DFT results

When CaBiTi(PO4)3 in R3c is calculated with r²SCAN, the quadrupole coupling size (Bi) is 52.5 MHz, the highest NQR line (Bi) is 8.75 MHz, the field gradient Vzz (Ti) is -0.42 ×10²¹ V/m², the field gradient's asymmetry (Ti) is 0.00, the quadrupole coupling size (Ti) is 2.50 MHz and the highest NQR line (Ti) is 0.536 MHz. We ran r²SCAN on ordered ZrPdCuIn0.5Al0.5 in P-4m2 and found that its quadrupole coupling size (Cu) is 5.37 MHz, its highest NQR line (Cu) is 2.80 MHz, its field gradient Vzz (In) is 0.29 ×10²¹ V/m², its field gradient's asymmetry (In) is 0.00, its quadrupole coupling size (In) is 5.35 MHz and its highest NQR line (In) is 0.892 MHz. We ran r²SCAN on CuNiSe2 in P-1 and found that its quadrupole coupling size (Ni) is 22.1 MHz and its highest NQR line (Ni) is 11.5 MHz. When ordered SrPt2Sn1.5Ge0.5 in P-4m2 is calculated with r²SCAN, the quadrupole coupling size (Ge) is 29.8 MHz and the highest NQR line (Ge) is 4.97 MHz. We ran r2SCAN+rVV10 on Cs3NaU3Se8 in R-3m and found that its quadrupole coupling size (Na) is 0.775 MHz and its highest NQR line (Na) is 0.387 MHz.